Calculated properties

crystal, symmetry, system, theory, largest lasting moment of a d shell in the paramagnet [μB], largest instantaneous moment of a d shell [μB], mass enhancement of the quasiparticles
GaCo₃Mg₂, P6₃/mmc, "(101̄0) face, 4.2 Å thin film", PBEsol+DMFT, 1.249, 1.659, 3.056